Calculated properties

Task: estimate the HSE06 result for a cobalt substitutional on hafnium (Co<sub>Hf</sub>) in HfZrO<sub>4</sub> in Pc, monoclinic (polar orthorhombic phase, Hf and Zr in alternate (001) planes, charge -1, spin 2, about C1 symmetry, nucleus: Zr with 7 O at 2.00 to 2.29 Å, 3.54 Å from the atom with the most spin) (remark: not checked against measurements; the sign means little, as η is near 1).
Answer: ⁹¹Zr quadrupole coupling constant C<sub>Q</sub> -23.4 MHz and EFG asymmetry parameter η 0.94

Task: estimate the LAK on r2SCAN geometries result for a Ga atom (bonded to 4 O; 2.50 Å from the defect) at an O vacancy with one H 2.2 Å away (charge -1; as H on metal; the missing O was bonded to 3 Ga; the metals nearest to the vacant site are Ga at 1.5 Å, Ga at 1.6 Å, Ga at 2.2 Å, In at 3.2 Å and Ga at 3.4 Å) in amorphous InGaO_x (In/Ga = 1/5) (remark: such values missed their lab check; a learned potential made the glass; metals trap two of the electrons, and in HSE06 such forms are almost never as stable as charge +1).
Answer: C_Q(⁷¹Ga) 8.9 MHz

Task: estimate the r2SCAN+rVV10 result for monoclinic ZrO<sub>2</sub> (P21/c) alloyed with La and W at 12.5% and 6.25% of the metal sites, respectively (stress-free, one quasi-random Zr26La4W2O64 cell) (remark: not checked against measurements; the monoclinic phase is strongly distorted).
Answer: B<sub>H</sub> 144 GPa and shear modulus (Voigt–Reuss–Hill average) 63 GPa

Task: estimate the ωB97X-D3(BJ) result for the transition state of the gas-phase reaction Ru(C2H5)Cp(CO)2 + Si(OH)(OSiH3)3 → Ru(OSi(OSiH3)3)Cp(CO)2 + C2H6 (singlet path, step 2 of 2; second reactant: a molecular model of a lone silanol; surface modeled: silica).
Answer: imaginary-mode wavenumber (magnitude) 126 cm⁻¹, d(Ru–H) of the additional bond between the reactants 2.01 Å, Mayer bond index of the additional Ru–H bond joining the two reactants 0.14 and Hirshfeld partial charge summed over the first reactant's atoms 0.63 e

Q: What does optB88-vdW//rev-vdW-DF2 give for CH<sub>3</sub>C(O)CHC(CH<sub>2</sub>)O* on Si-terminated PtSi(011) (b < a < c) at a preadsorbed Si coverage of 15.8 nm⁻² (1.58 nm² cell) (remark: the same calculation in rev-vdW-DF2 missed its lab check on clean surfaces; the surface itself rearranges; the layer rearranges into a higher form than its reference, and a lower one may exist; the search may have missed a lower arrangement of the layer)?
A: The formation energy w.r.t. CH<sub>4</sub>(g) + H<sub>2</sub>O(g) + H<sub>2</sub>(g) is 3.33 eV and the shift in adsorption energy vs. the clean surface (positive if weaker) is 0.10 eV.

Q: What does rev-vdW-DF2 give for monolayer HfSe2 on a polar monolayer of α-In2Se3-type Ga2Se3 (1×1 on 1×1 cells, the polar layer strained to fit, the polar layer's dipole away from HfSe2, which lies on its sixfold side) (remark: not checked against measurements)?
A: The electrostatic potential difference (top vacuum minus bottom vacuum) is -1.113 V.

Task: estimate the HSE06-D3(BJ)//r2SCAN+rVV10 with a ωB97M-V cluster correction result for the reaction O-Zr(NMe2)3* + N2H4 → O-Zr(NMe2)2(NHNH2)* + HNMe2 (co-reactant's ligand exchange; following O-H* + Zr(NMe2)4 → O-Zr(NMe2)3* + HNMe2; the grafted Zr is bonded to one O and one OH of the surface) on α-cristobalite SiO2(101) with 4.9 single silanols per nm² (1.63 nm² cell) (remark: not checked against measurements; other bonds change too; the starting surface has a lower form).
Answer: overall reaction energy ΔE (isolated reactants → isolated products) -0.36 eV, energy change on going from infinitely separated reactants to surface-bound products, before any desorb -0.92 eV and desorption energy E<sub>des</sub> of the gaseous product 0.56 eV

Task: estimate the PBEsol on rescaled r2SCAN geometries result for brittle cleavage parallel to the (111) crystallographic plane of ZnSe in F-43m, cubic (cut between atomic planes 2.45 Å apart, with Zn outermost on one side and Se on the other) (remark: not checked against measurements; may be of another magnetic state; may depend on the slab's thickness).
Answer: Griffith work of fracture after relaxation in a 1×1 in-plane cell (both fracture surfaces together) 2.36 J/m2 and unrelaxed cleavage energy (total for both faces) 2.47 J/m2

Task: estimate the r2SCAN+rVV10 result for acetylacetone (enol) adsorbed on fluorinated α-Al2O3(0001), with 5.1 terminal F and 5.1 bridging F per nm² (coverage 0.73 per nm², intact) (remark: not checked against measurements; a bond of the surface opens).
Answer: ΔE<sub>ads</sub> (negative means binding) -1.89 eV

Q: What does r2SCAN give for GaSb (F-43m) with S on 1.56% of the Sb sites (2.7×10²⁰ cm⁻³) (periodic array of neutral dopants, at the undoped r2SCAN+rVV10 lattice, no spin-orbit coupling) (remark: the same calculation in HSE06 missed its lab check)?
A: The calculated ΔE<sub>g</sub> (undoped host, same electron density, jellium background) is 0.000 eV.

Task: estimate the ωB97X-D3(BJ) result for the transition state of the gas-phase ligand exchange TaH3Cp2 + Al(CH3)3 → TaH3(CH3)Cp + Al(CH3)2Cp (singlet path).
Answer: bond-breaking Ta···C distance 2.44 Å, Mayer bond order (MBO) of the Ta–C bond being broken 1.17, bond-breaking Al···C distance 2.35 Å, Mayer bond order (MBO) of the Al–C bond being broken 0.40, distance between the Ta and C atoms of the bond being made 2.37 Å and Mayer bond order of the forming Ta-C bond 0.74

Task: estimate the B3LYP-D4/C-PCM result for the second transition state in the aqueous cleavage of the Ge-Ge bond of GeH2(GeH3)-GeH3 (a cluster model of germanium) by water (6 further explicit waters, in pure water, direct path with no adduct; at this point: H transfer).
Answer: internuclear distance of the scissile Ge–Ge bond to the leaving group 4.436 Å and abs(ν<sub>imag</sub>) 496 cm⁻¹

Task: estimate the ωB97M-V//ωB97X-D3(BJ) result for the silyl-transfer reaction Ti(CH<sub>3</sub>)Cl<sub>3</sub> + SiH<sub>2</sub>Cl<sub>2</sub> → Ti(SiHCl<sub>2</sub>)Cl<sub>3</sub> + CH<sub>4</sub> in the gas phase (remark: not checked against measurements).
Answer: enthalpic barrier at 298 K from infinitely separated reactants along the singlet reaction path 116.1 kJ/mol

Task: estimate the HSE06 result for the phosphorus-manganese pair (P<sub>N</sub>–Mn<sub>Ga</sub>) in GaN (charge 0, spin 2, about C3v symmetry, nucleus: N with 3 Ga at 1.92 to 1.94 Å and 1 Mn at 1.99 Å, 1.99 Å from the atom with the most spin, mean of 3 alike).
Answer: ¹⁴N Fermi contact hyperfine constant 0.42 MHz, ¹⁴N anisotropic hyperfine constant b (A∥ = a + 2b) -0.42 MHz, ¹⁴N nuclear quadrupole coupling constant -1.18 MHz, EFG asymmetry parameter η 0.34, net spin within the atom's Voronoi cell 0.043 electrons and p-orbital spin population in the atom's PAW sphere 0.006 electrons

Task: estimate the ωB97M-V/SMD//B3LYP-D4 result for INT1 on the aqueous pathway for OH⁻ scission of the Si–Si bond of the silicon model cluster Si(OH)<sub>3</sub>–SiF<sub>3</sub> (3 further explicit waters, etchant at 1 mol/L, associative path; at this point: adduct).
Answer: Si-Si Wiberg bond order (bond to the leaving group) 0.69, intrinsic atomic orbital partial charge on the central silicon atom 1.55 e and intrinsic atomic orbital (IAO) charge of the departing silicon 1.45 e

Q: What does RPBE on r2SCAN+rVV10 geometries give for a shorted capacitor of polar (Pca21) Hf0.5Zr0.5O2 (001) on Ti-ended TiN(111) and under Pd(111) (8 cation planes thick, ordered alloy, rock-salt TiN and fcc Pd strained to fit the film, abrupt single-domain model, polarization counted from cubic fluorite, at the top electrode) (remark: the same calculation in r2SCAN+rVV10 missed its lab check; the top electrode is strained by up to 5.4%; includes any change in the interface's bonding)?
A: The ferroelectric modulation of the electron barrier height (polarisation away from minus towards the electrode) is -1.22 eV.

Task: estimate the transition-state theory on rev-vdW-DF2//r2SCAN+rVV10 result for the etch step Br2(g) → Br (on a further Ge) + Br (on the site's own Ge), with the surface's Ge-Ge and Ge-Ge parted, and Ge-H formed (the first reaction of Br2 near the Ge-Ge chain bond of (*Ge)(*GeH)2GeH) on Ge(110), with one H on each top Ge atom (1.36 nm² cell) (remark: r2SCAN+rVV10 missed its lab check on barriers; another bond may react more easily).
Answer: log10 of the elementary-step rate per free surface site in s⁻¹ from the gas at p = 1 Torr and T = 25 °C -2.0, log10 of the elementary-step rate per free surface site in s⁻¹ from the gas at p = 1 Torr and T = 250 °C 0.2, log10 of the elementary-step rate per free surface site in s⁻¹ from the gas at p = 1 Torr and T = 600 °C 1.5, log10 of the rate constant in s⁻¹ for reaction from the adsorbed state at 25 °C 1.8, log10 of the rate constant in s⁻¹ for reaction from the adsorbed state at 250 °C 6.8 and log10 of the rate constant in s⁻¹ for reaction from the adsorbed state at 600 °C 9.4

Q: What does HSE06 on r2SCAN+rVV10 geometries give for zinc blende ZnS doped with 25% Mg on the cation sites (stress-free, one quasi-random Zn36Mg12S48 cell) (remark: this method missed its lab check)?
A: The calculated band-gap energy (counting any defect levels) is 3.6 eV.

Task: estimate the rev-vdW-DF2 result for an ordered monolayer of the alkyne C12H5F17 (R-C≡CH → RCC* + ½ H2, R = 1H,1H,2H,2H-perfluorodecyl) on bare Ru(0001) (3.17 molecules per nm², 2 per cell) (remark: not checked against measurements).
Answer: energy of reaction per attached molecule starting from the unfunctionalised substrate and the gas (negative if downhill) -3.26 eV, area-normalised energy of reaction between the uncoated substrate and the vapour (negative when exothermic) -10.4 eV/nm² and φ (uncoated substrate) 5.35 eV

Q: What does r2SCAN give for an O atom (bonded to 3 Ga; 2.84 Å from the defect) at an O vacancy holding one H (charge -1; as H on metal; the missing O was bonded to 3 Ga; nearest metals Ga at 1.5 Å, Ga at 1.7 Å, Ga at 2.0 Å, Ga at 3.1 Å and Ga at 3.3 Å) in amorphous Ga2O3 (remark: not checked against measurements; a learned potential made the glass; metals trap two of the electrons; without the cell's charged background, about 0.2 eV higher per unit of positive charge; with the core hole its sign may differ)?
A: The O 1s XPS binding energy shift (initial-state approximation) referenced to the mean of all O sites in the defect-free film is -0.26 eV and the initial-state O 1s core-level shift (CLS) from the same atom's binding energy in the pristine structure is -0.28 eV.

Task: estimate the PBEsol ΔSCF on HSE06 geometries result for an In atom (bonded to 3 O at 2.08 to 2.16 Å and 1 N at 2.16 Å; bonded to the added N; 6.0 Å into the amorphous InGa3Zn2O8 from the other interface) at an O vacancy with added N (charge -1; 6.2 Å into the amorphous InGa3Zn2O8 from the interface) in a stack of non-crystalline HfO<sub>2</sub> layer over a non-crystalline InGa<sub>3</sub>Zn<sub>2</sub>O<sub>8</sub> underlayer (remark: atoms' shifts narrowly missed their lab check; one small model of the interface; includes a wider rearrangement of the stack).
Answer: In 3d binding energy shift with respect to the same atom without the defect -0.25 eV, initial-state component of the In 3d CLS vs. the same atom in the defect-free cell -0.14 eV and core-hole screening contribution to the In 3d shift with respect to the same atom in the absence of the defect -0.11 eV

Task: estimate the HSE06 (relaxed in HSE06) result for hydrogen interstitial defect in a-Sn-Zn-O, Sn/Zn = 2/1 (mean over sites, Fermi level at the conduction band minimum, against ½H2) (remark: a learned potential made the glass; not checked against measurements).
Answer: defect formation energy ΔE<sub>f</sub>(q = -1) with q = -1 limited to hydride geometries 1.43 eV

Task: estimate the HSE06 result for a tin substitutional on cadmium (Sn<sub>Cd</sub>) in Mg<sub>3</sub>CdTe<sub>4</sub> in P-43m, cubic (an ordered alloy).
Answer: most positive stable charge state 2 e and lowest stable charge state q 0.00 e

Task: estimate the HSE06 result for the fluorine-vacancy pair (F<sub>i</sub>–V<sub>Ca</sub>) in alpha-CaF<sub>2</sub> (in its lowest form at each charge) (remark: not checked against measurements).
Answer: lowest principal value of the elastic dipole tensor for q = -1, E<sub>F</sub> = E<sub>VBM</sub> (positive = expansive) 6.6 eV, P<sub>2</sub> (principal elastic dipole components ordered P<sub>1</sub> ≤ P<sub>2</sub> ≤ P<sub>3</sub>, positive = expansive), q = -1, E<sub>F</sub> = E<sub>VBM</sub> 9.6 eV and largest principal elastic dipole component, q = -1, Fermi level referenced to and set at the VBM (positive sign for lattice dilation) 9.6 eV

Task: estimate the transition-state theory on HSE06-D3(BJ)//r2SCAN+rVV10 with a ωB97M-V cluster correction result for the etch step (*Ge)(*Si)Ge(OH)2 + H2O(g) + H2O(g) → (*Ge)Ge(OH)3 + *SiH + H2O(g) (H2O breaking the Ge-Si back bond, with a second H2O as the proton's relay; once the site has reacted with 1 H2O) on (2×1) Si<sub>0.5</sub>Ge<sub>0.5</sub>(100) with one hydrogen atom chemisorbed on each atom of the surface dimers (at the Ge that starts bonded to O at 1.79, O at 1.80, Si at 2.40 and Ge at 2.44 Å, whose 2.40 Å bond breaks, 1.22 nm² cell) (remark: r2SCAN+rVV10 missed its lab check on barriers; a lower path may exist; one random arrangement of the alloy).
Answer: log10 of the rate constant in s⁻¹ for reaction from the adsorbed state at 25 °C -27.1, log10 of the rate constant in s⁻¹ for reaction from the adsorbed state at 250 °C -10.6 and log10 of the rate constant in s⁻¹ for reaction from the adsorbed state at 600 °C -1.9

Q: What does ωB97M-V//ωB97X-D3(BJ) give for the gas-phase dissociative ionization e⁻ + ScCl2(NHtBu) → ScCl(NHtBu) + Cl⁺ + 2 e⁻ (remark: not checked against measurements)?
A: The thermochemical threshold E<sub>th</sub>(0 K) is 18.32 eV.

Q: What does HSE06 give for the magnesium-fluorine pair (Mg<sub>Al</sub>–F<sub>O</sub>) in rhombohedral perovskite LaAlO<sub>3</sub> (in its lowest form at each charge) (remark: rough, as the host's stress is far from linear; the supercell may bias an open shell's anisotropy; not checked against measurements)?
A: The lowest principal value of the elastic dipole tensor for q = +2, E<sub>F</sub> = E<sub>VBM</sub> (positive = expansive) is 5.3 eV, the P<sub>2</sub> (principal elastic dipole components ordered P<sub>1</sub> ≤ P<sub>2</sub> ≤ P<sub>3</sub>, positive = expansive), q = +2, E<sub>F</sub> = E<sub>VBM</sub> is 11.3 eV and the largest principal elastic dipole component, q = +2, Fermi level referenced to and set at the VBM (positive sign for lattice dilation) is 17.9 eV.

Task: estimate the r2SCAN+rVV10 with HSE06 band edges result for a fluorine substitutional on arsenic (F<sub>As</sub>) in Al<sub>4</sub>Sb<sub>3</sub>As in P-43m, cubic (an ordered alloy) (remark: a charge may not be stable; a further charge may be stable).
Answer: lowest stable charge state q -2 e

Task: estimate the HSE06 on r2SCAN geometries result for an O atom (neighbours Ga at 1.88 Å (which has 3 O), Ga at 1.91 Å (4 O), Ga at 2.04 Å (4 O); 2.8 Å from the defect) at an O vacancy holding one H (charge 0; as H on metal; the missing O was bonded to 2 Ga and 1 Zn; nearest metals Ga at 1.8 Å, Zn at 2.0 Å, Ga at 2.2 Å, Ga at 2.6 Å and Ga at 2.8 Å) in amorphous GaZnO_x (Ga/Zn = 5/1) (remark: a learned potential made the glass; it may ionize in a larger cell; this form is never the stable one in HSE06).
Answer: s-like net spin within the atom's PAW radius 0.015 electrons and p-orbital spin population in the atom's PAW sphere 0.065 electrons

Q: What does LAK with a full core hole on r2SCAN geometries give for an O atom (neighbours Ga at 1.82 Å (which has 4 O), Zn at 1.88 Å (4 O), Zn at 1.96 Å (4 O)) in amorphous In-Ga-Zn oxide (In:Ga:Zn = 1:1:4) (defect-free, quenched sample 6, 1 eV broadening, energy scale calibrated to ZnO's measured peak) (remark: not checked against measurements; a learned potential made the glass)?
A: The O K-edge absorption cross section at the 1st of 2 peaks is 0.70 Mb and the absolute height of the 2nd of 2 peaks in the oxygen K-edge absorption spectrum is 1.20 Mb.

Task: estimate the r2SCAN+rVV10 on rev-vdW-DF2 geometries result for an ordered monolayer of the carboxylic acid C13H26O2 (R-COOH → RCOO* + ½ H2, R = dodecyl) on bare TiC(100) (remark: not checked against measurements; a small difference, which magnifies errors).
Answer: incremental reaction energy per added molecule (3.57 → 4.29 nm⁻², negative if exothermic) -2.0 eV and incremental reaction energy per added molecule (4.29 → 5.36 nm⁻², negative if exothermic) -1.6 eV

Q: What does ωB97M-V/C-PCM//B3LYP-D4 give for the aqueous cleavage of the Si-C bond of Si(OH)3-CH2F (a cluster model of a low-k film, as made or after a plasma) by HF2⁻ (3 further explicit waters, etchant at 1 mol/L, associative path) (remark: this method missed its lab check)?
A: The ΔG<sub>RC</sub> relative to isolated reactants (T = 25 °C) is 5.7 kJ/mol, the Gibbs energy of activation for TS1 measured from the separated reactants (Si-F formation and H transfer, 25 °C) is 39.9 kJ/mol, the Gibbs free energy change for forming the intermediate adduct from the separated reactants at 25 °C is 29.0 kJ/mol, the Gibbs energy at 25 °C of the second transition state, where the Si–C bond is cleaved and hydrogen is transferred, referenced to infinitely separated reactants is 136.7 kJ/mol and the relative Gibbs energy of the post-reaction complex (25 °C, separated reactants as zero) is -111.1 kJ/mol.